Calculated properties

- 4H-silicon carbide [#186], defect pair of a C-on-Si antisite and a F-on-C substitution, hexagonal Si site plus cubic (k) C site, M(q = 0) = 1 μ_B, M(q = -1) = 0 μ_B: HSE06 hybrid DFT (remark: from an extrapolated curve; such barriers missed their lab check, and real ones can be far lower) classical capture barrier from the configuration-coordinate curves (hole capture at charge -1) 1.36 eV
- a free-standing (-111) film of 6 cation layers cut from monoclinic (P21/c) Hf0.5Zr0.5O2, Hf and Zr in alternate planes, bare, doped with 1 Ca for Hf and 1 O vacancy per 44 Å² cell, dopants in the second cation layer: r²SCAN+rVV10 (remark: not checked against measurements; includes a move of the O vacancy to the surface) mean change on doping in the bond vectors of cation layer 1 (counted from the face near the dopants) 0.81 Å, mean change on doping in the bond vectors of cation layer 2 (counted from the face near the dopants) 0.38 Å, mean change on doping in the bond vectors of cation layer 3 (counted from the face near the dopants) 0.14 Å, mean change on doping in the bond vectors of cation layer 4 (counted from the face near the dopants) 0.07 Å, mean change on doping in the bond vectors of cation layer 5 (counted from the face near the dopants) 0.03 Å, mean change on doping in the bond vectors of cation layer 6 (counted from the face near the dopants) 0.02 Å
- wurtzite gallium nitride, La-on-Ga substitution, spin-1/2 defect with q = +1, phonon-electron scattering omitted, mean over crystal directions: r²SCAN + T-matrix and Boltzmann transport (remark: this method missed its lab check on dopants that give free carriers; the defect's scattering is probably a little low; leaves out scattering by the defect's spin or reorientation; rough, as it's largely extrapolated to long waves; rough, as its electronic state depends on the k-points; sensitive to a small gap between the defect's levels) lattice thermal conductivity at 300 K (1e21 defects/cm³) 17.8 W/(m K)
- amorphous Si3N4 terminated with 4.3 F and 4.3 NH per nm², Al atom (bonded to 3 C, and to N of the surface) of intact adsorbed AlMe3, adsorption density 0.86 nm⁻²: HSE06 ΔSCF on r²SCAN+rVV10 geometries (remark: its lab check passed, but had no case like this; one small patch, and a learned potential made the glass; the surface is metastable, as it has a lower form; its calibration, in a metal, may not carry over) core-level Al 2p3/2 binding energy (from the vacuum level of the adsorbate-free surface, calibrated to one measured line) 76.69 eV
- reaction Ru(hfac)2(CO)2(g) + 11 Zn(C2H5)2(g) → Ru(s) + 11 Zn(g) + 25 C2H4(g) + 6 CO(g) + 12 HF(g), hfac: hexafluoroacetylacetonate: ωB97M-V with measured sublimation enthalpies (remark: this method missed its lab check) reaction enthalpy at 298 K 20.29 eV
- cubic yttrium oxide [#206], Sc-on-Y substitution, lowest-energy structure taken separately for each charge: HSEsol (remark: not checked against measurements) relaxation volume (charge +1, Fermi level at the valence band top) -6.3 Å³, relaxation volume (charge +1, Fermi level at the conduction band bottom) -2.0 Å³
- zinc-blende gallium arsenide [#216], interstitial Fe atom, charge +1, spin 3/2, about C3v symmetry, nucleus: As with 4 Ga at 2.47 to 2.49 Å and 1 Fe at 2.88 Å, 2.88 Å from the atom with the most spin, mean of 3 alike: DD-PBE0 on HSE06 geometries quadrupole coupling eQVzz/h of ⁷⁵As 35.3 MHz, net spin on the atom (in its Voronoi cell) -0.005 electrons
- As on Ga's site near the interface of pseudomorphic In0.5Ga0.5As on InP(001), 8.1 Å into the In0.5Ga0.5As from interface 1, at a site bonded to 4 As: TASK (remark: one site in one model; the same calculation in HSE06 missed its lab check) effective correlation energy U (charge +1) 0.32 eV
- monoclinic zirconia, defect pair of a Si-on-Zr substitution and an O monovacancy, charge +1, spin 1/2, on the O site with 3 Zr at a mean 2.09 Å, about C1 symmetry, nucleus: Si with 4 O at 1.66 to 1.70 Å, part of the defect, 3.36 Å from the atom with the most spin: DD-PBE0 on HSE06 geometries (remark: this charge is never the stable one; the isotropic part lacks core polarization) isotropic ²⁹Si hyperfine coupling a -4.35 MHz, axial ²⁹Si hyperfine coupling b (A∥ = a + 2b) -0.29 MHz
- In-Ga-O in the amorphous phase (In:Ga at. ratio 1:5), Ga atom (bonded to 4 O; 2.88 Å from the defect) at interstitial H (charge -1; as H on metal; nearest metals Ga at 1.5 Å, Ga at 2.7 Å, Ga at 2.9 Å, In at 3.2 Å and Ga at 3.3 Å): r2SCAN meta-GGA (remark: such values missed their lab check; a learned potential made the glass; usually not the lowest form at this charge; includes a lasting rearrangement of the glass) quadrupole coupling C_Q of ⁷¹Ga -16.4 MHz, field-gradient asymmetry η 0.39
- TaC [Fm-3m], Br migration by the interstitial mechanism, at rest Br takes a site of C and pushes that atom out, at the highest saddle for diffusion in three dimensions, Br next to 4 C and 4 Ta: r2SCAN meta-GGA shortest Br-C distance 2.00 Å, shortest Br-Ta distance 2.32 Å, distance of Br from the nearest ideal C site 1.47 Å, length of Br's hop 1.50 Å
- bare AlN (10-10) substrate, Al atom (in C4H10AlO; bonded to O and C, and to 2 N of the surface) of reacted AlMe2(OiPr) (split into C4H10AlO (on Al and N) and CH3 (on Al)), adsorption density 0.59 nm⁻²: PBEsol ΔSCF on r²SCAN+rVV10 geometries (remark: not checked against measurements; other products may be lower) core-level Al 2p3/2 binding-energy shift (relative to Al bonded to O and 2 C in gaseous AlMe2(OiPr)) -0.54 eV
- adsorbate-free α-Al2O3(0001), reaction AlCl3(CH3CN)* + 3 H* (on O) → Al vacancy holding 3 H + AlCl3(CH3CN)(g) at a top Al atom (originally bonded to 3 O), surface area of 1.37 nm² per cell: r²SCAN+rVV10 (remark: not checked against measurements; a state may be metastable) desorption energy of the etch product 2.90 eV
- LuSi [Cmcm], interstitial C next to a vacancy of Lu, in a hole beside the vacant site: r2SCAN meta-GGA (remark: not checked against measurements; probably only metastable against splitting into two defects) formation energy relative to that of C's most stable site (extreme Lu-rich limit, where a native defect costs no energy) 5.74 eV, formation energy relative to that of C's most stable site (extreme Si-rich limit, where a native defect costs no energy) 1.14 eV, formation energy relative to that of C's most stable site (chemical potentials midway between their two extremes) 2.92 eV
- HO2⁻(aq) oxidation of the Si–C bond of the SiC or SiCO cluster model Si(OH)2F–CH2SiH3, 3 additional explicit water molecules, 1 M etchant, stepwise oxidation: LC-ωPBE-D3(BJ)/SMD//B3LYP-D4 (remark: this method missed its lab check) Gibbs energy barrier at 25 °C (largest rise from the reactants or any minimum reached first) 159.4 kJ/mol, log10 of the Eyring rate per bond in s⁻¹ (25 °C, 1 mol/L of etchant) -15.1
- C [Fd-3m], I on C's site: r2SCAN meta-GGA (remark: this charge state isn't settled) distance from the I atom to its nearest neighbour, C (charge +3) 1.88 Å, displacement of the I atom from the lattice site (charge +3) 0.01 Å, distance from the I atom to its nearest neighbour, C (charge +2) 1.90 Å, displacement of the I atom from the lattice site (charge +2) 0.16 Å, distance from the I atom to its nearest neighbour, C (charge +1) 1.91 Å, displacement of the I atom from the lattice site (charge +1) 0.28 Å
- HF-induced splitting of InF2(H2O)-OIn(OH)2(H2O) (In2O3 model cluster) at its In–O bond under aqueous conditions, plus 3 explicit H2O, etchant conc. 1 M, route beginning with attachment of the incoming group to the metal: r²SCAN-D4/SMD//B3LYP-D4 (remark: this method missed its lab check; includes the metal's uptake of water; the metal may hold too few waters; forms with a further bridge, which can be much lower, were left out) Gibbs energy of the reactant complex relative to the separated reactants (25 °C) -96.6 kJ/mol, Gibbs energy of the product complex relative to the separated reactants (25 °C) -80.5 kJ/mol
- adsorbate-free Co (0001) facet, C atom (bonded to H and 2 C) of intact adsorbed PhSH, adsorption density 1.19 nm⁻²: PBEsol ΔSCF on r²SCAN+rVV10 geometries (remark: its lab check passed, but had no case like this; at best metastable, as a reacted form is lower) core-level C 1s binding energy (from the Fermi level, calibrated to one measured line) 284.75 eV
- adsorbate-free ZrN(100), etch step CH3F(g) → CH3 (on 1 Zr) + F (on 1 Zr) (CH3F breaking its C-F bond), surface area of 1.36 nm² per cell: r²SCAN+rVV10 (remark: not checked against measurements) adsorption energy before reaction (negative if bound) -0.56 eV, reaction energy (from the separated reactants to the product) -3.54 eV
- bare monoclinic HfO2(-111), C atom (in C3H5O2; bonded to 2 O and C) of reacted EtCOOH (split into C3H5O2 (on Hf) and H (on O)), coverage 0.76 per nm²: HSE06 ΔSCF on r²SCAN+rVV10 geometries (remark: its lab check passed, but had no case like this; other products may be lower; less sure, as electrons probably drifted into a level that the hole pulls down) core-level C 1s binding energy (from the vacuum level of the adsorbate-free surface, calibrated to one measured line) 294.14 eV
- W substituting for Ga, with H added, near the a-Al2O3/a-InGa3Zn2O8 interface, in the amorphous InGa3Zn2O8, 6.4 Å away from interface 1: HSE06 hybrid DFT (remark: one site in one model; includes a wider rearrangement of the stack; an unsure charge correction; not checked against measurements) binding energy (positive if bound) relative to a free H atom (charge +3 before and after) 3.45 eV, binding energy (positive if bound) relative to a free H atom (Fermi level at the VBM of amorphous InGa3Zn2O8) 5.91 eV, binding energy (positive if bound) relative to a free H atom (Fermi level at mid-gap of amorphous InGa3Zn2O8) 4.47 eV, binding energy (positive if bound) relative to a free H atom (Fermi level at the CBM of amorphous InGa3Zn2O8) 3.25 eV
- reaction Mo(N(CH3)2)4* → Mo(CH3NCH2)(N(CH3)2)3* + H* on Si-terminated tetragonal MoSi2(112) precovered with 19.4 Mo per nm², in-plane cell area 1.65 nm²: harmonic transition-state theory on optB88-vdW//rev-vdW-DF2 (remark: the same calculation in rev-vdW-DF2 missed its lab check on clean surfaces' barriers; may be too fast, as any rise to the separated fragments isn't counted) log10 of the forward rate constant in s⁻¹ (200 °C) 10.3, log10 of the forward rate constant in s⁻¹ (300 °C) 10.8, log10 of the forward rate constant in s⁻¹ (400 °C) 11.2, log10 of the reaction probability per collision from the gas (300 °C) 0.0
- near-interfacial V_O defect with one F atom added, a-Al2O3 on a-SiO2, in the amorphous SiO2, 1.7 Å away from interface 1: HSE06 hybrid DFT (remark: one site in one model; this method missed its lab check) isotropic Si-29 hyperfine coupling of the atom with the most spin (charge state 0) -503.8 MHz
- rutile GeO2 (P42/mnm) doped with Sb on 6.25% of the Ge sites (2.2×10²¹ cm⁻³), periodically repeated neutral dopants, lattice constants fixed at the undoped r2SCAN values, no SOC: TASK on r²SCAN geometries (remark: the same calculation in HSE06 missed its lab check) calculated change in the band gap on doping (between the host-like band edges) -0.119 eV
- amorphous phase of In-Ga-Zn-O with 2:3:1 cation stoichiometry, Ga atom (bonded to 5 O at 1.85 to 2.02 Å), melt-quench model no. 8, without defects: r2SCAN meta-GGA (remark: such values missed their lab check; a learned potential made the glass) quadrupole coupling C_Q of ⁷¹Ga -13.4 MHz, field-gradient asymmetry η 0.79
- In-Zn-O in the amorphous phase (In:Zn at. ratio 1:2), O atom (bonded to 2 In and 2 Zn; 3.68 Å from the defect) at interstitial H (charge +1; as a hydroxyl; nearest metals Zn at 2.3 Å, In at 2.5 Å, In at 2.6 Å, In at 2.8 Å and In at 2.9 Å): HSE06 on r²SCAN geometries (remark: such values missed their lab check; a learned potential made the glass) quadrupole coupling C_Q of ¹⁷O 3.19 MHz
- Ag(111) (clean surface), ordered monolayer of the phosphonic acid C11H26NO3P (R-PO(OH)2 → RPO3H* + ½ H2, R = 11-aminoundecyl), 2-molecule cell, 3.97 molecules/nm²: optB88-vdW on rev-vdW-DF2 geometries (remark: this kind of calculation missed its lab check; such changes were mostly too negative; noisy by about 0.05 eV) change in work function on coating -1.05 eV
- bare TiN (100) substrate, C atom (in CO; bonded to O, and to Ti of the surface) of the adsorbed product of the step CCTBA → CO* + C11H10Co2O5* (CCTBA dissociates at its Co-C bond), adsorption density 0.86 nm⁻²: r²SCAN+rVV10 (remark: the product may have lower forms) bond length C-O 1.13 Å, bond length C-Ti (to the surface) 2.18 Å, height above the adsorbate-free surface's top heavy atom 2.1 Å
- gas-phase adduct of TiH2F2 with H2 preceding protonolysis to TiH3F and HF, calculated as a singlet: ωB97M-V//ωB97X-D3(BJ) (remark: not checked against measurements) enthalpy at 298 K relative to the separated reactants -0.1 kJ/mol
- aqueous cleavage of the Ge-O bond of Ge(GeH3)3-OH (a cluster model of germanium) by HF2⁻, 3 additional explicit H₂O, etchant at 1 mol L⁻¹, alternative pathway (associative) rather than the lowest found: r²SCAN-D4/SMD//B3LYP-D4 (remark: this method missed its lab check; rough, as a constrained structure stands in for a saddle) Gibbs energy barrier at 25 °C (largest rise from the reactants or any minimum reached first) 46.7 kJ/mol
- BAs (F-43m) with Si on 6.25% of the B sites (2.3×10²¹ cm⁻³), periodic array of neutral dopants, at the undoped r2SCAN lattice, no spin-orbit coupling: TASK on r²SCAN geometries (remark: the same calculation in HSE06 missed its lab check) optical effective mass (undoped host with as many electrons in rigid bands) 0.388 m_e, unscreened plasma energy (undoped host with as many electrons in rigid bands) 2.85 eV
- α-quartz SiO2(0001) surface bearing 9.7 F/nm², after uptake of 1.4 HF/nm², removal of one surface atom as SiF4(g), surface area of 1.44 nm² per cell: rev-vdW-DF2//r²SCAN+rVV10 (remark: not checked against measurements; a rebuilt layer, which a real surface needn't reach; an upper bound) removal energy (at the easiest site found, with any ligands taken from the surface) 1.91 eV